Simulation summary

Q: What does r2SCAN give for BaPbS2 [P2_1/c]?
A: The cell volume per atom is 31.2 Å^3/atom.

Task: estimate the r2SCAN+rVV10 result for CsK2SnBS5 [P-1].
Answer: shear modulus G 8 GPa and tensile modulus 20 GPa

Q: What does r2SCAN+DMFT at 600 K with a fixed double counting, paramagnetic give for Co2ZrGe [Fm-3m] (double counting: fixed, kelvin: 600)?
A: The DMFT-calculated electronic gap of the paramagnet is 0.0 eV.

Q: What does r2SCAN+rVV10 give for Al2CrSe4 [C2/m]?
A: The cell volume per atom is 23.4 Å^3/atom.

Q: What does r2SCAN give for KGaTe2 [I4/mcm]?
A: The shear modulus G is 13 GPa and the tensile modulus is 33 GPa.

Task: estimate the r2SCAN result for a (0001)-oriented surface of HfSi2N4 [P-3m1].
Answer: VBM depth below vacuum 6.51 eV

Task: estimate the r2SCAN result for WOs5Al7 [I4mm].
Answer: heat of formation -0.48 eV/atom

Task: estimate the r2SCAN result for RbInO2 [I-42d].
Answer: magnetic moment 0.00 μB/atom